DFT results

## Nb3Tc2Ru2Zn2 (I4/mmm)
PBEsol results
mass density: 10.02 g/cm^3
energy above the convex hull of competing phases: 3 meV atom⁻¹
DOS at the Fermi level: 0.50 per eV per atom